Simulation summary

DD-PBE0 on HSE06 geometries predicts that an interstitial rhodium atom (Rhᵢ) in 4H-SiC (4H polytype, charge +2, spin 1/2, about Cs symmetry, nucleus: Si with 4 C at 1.87 to 1.89 Å, 3.74 Å from the atom with the most spin) has an integrated spin magnetization in the atom's Voronoi volume of 0.017 electrons.
PBEsol on HSE06 geometries gives a defect pair of a zirconium substitutional on hafnium and a silicon substitutional on hafnium (Zr_Hf–Si_Hf) in ferroelectric orthorhombic HfO₂ (charge +1, spin 1/2, about C1 symmetry, nucleus: Si with 6 O at 1.78 to 1.87 Å, part of the defect, 1.78 Å from the atom with the most spin) (remark: the electron may be partly the host's own) an integrated spin magnetization in the atom's Voronoi volume of -0.009 electrons.